Computed values

O6SnTa2 (C2/c), vacancy on the O sublattice (V_O); the study of a defect (r2SCAN, against HSE06's band edges); O vacancy formation energy under O-poor conditions with the Fermi level at mid-gap: 1.89 eV
O9Sr4Ta2 (P-3c1), vacancy on the O sublattice (V_O); the study of a defect (r2SCAN, against HSE06's band edges); O vacancy formation energy under O-poor conditions with the Fermi level at mid-gap: -0.15 eV
M-type lutetium tantalate (C2/c), vacancy on the O sublattice (V_O); the study of a defect (r2SCAN, against HSE06's band edges); O vacancy formation energy under O-poor conditions with the Fermi level at mid-gap: 0.09 eV
gamma-magnesium orthogermanate, vacancy on the O sublattice (V_O); the study of a defect (r2SCAN, against HSE06's band edges); O vacancy formation energy under O-poor conditions with the Fermi level at mid-gap: 1.89 eV
NdLuO3 (Pnma), O vacancy; the study of a defect (r2SCAN, against HSE06's band edges); O vacancy formation energy under O-poor conditions with the Fermi level at mid-gap: -0.06 eV